First-principles data

At the PBEsol level, a neutral Na-on-Cr antisite in NaCrSi2O6 (C2/c) (40-atom cell) shows a net spin magnetization integrated over the cell of 7 μ_B and a largest local spin magnetic moment μ_spin of 1.984 μ_B.
According to HSE06, Au2Cu3InSn6 (R-3) has a near-Fermi-level density of states (DOS, window half-width ≈ 0.4 eV) of 0.331 states/eV per atom.
At the LDA level, a neutral Cl-on-I antisite (site 1 of 2) in ordered TiCl1.5I1.5 (Amm2) (32-atom cell) shows a near-Fermi-level density of states (DOS, window half-width ≈ 0.4 eV) of 0.971 states/eV per atom, a net spin magnetization integrated over the cell of 0.000 μ_B and a largest local spin magnetic moment μ_spin of 0.000 μ_B.
At the MACE-MPA-0 (machine-learned potential) level, ordered HfZr0.5Ti0.5N (Amm2) shows a mean atomic volume of 14.9 Å³ per atom.
According to r2SCAN+D3(BJ), an ultrathin sheet of antimony phosphide (SbP) (P-1) (2 layers) has a cleavage energy Ecl of 0.43 J m⁻².
According to PET-OMat-S (machine-learned potential), Co2PtAl4 (C2/m) (remark: doubtful) has an enthalpy of mixing ΔH_mix from the R-3m end members Pt3Al4 and Co3Al4 of 20.23 meV atom⁻¹.
At the PET-OMat-S (machine-learned potential) level, Bi at the Ti position in Ti3InN (R-3m) (1 in 21) shows a substitution energy E_sub of 4.15 eV.
According to BEEF-vdW, the (100) surface of Hf3Si2 (P4/mbm) (14.0 Å film) (remark: doubtful: it includes the strain energy of another functional's geometry) has an E_surf of 2.49 J m⁻².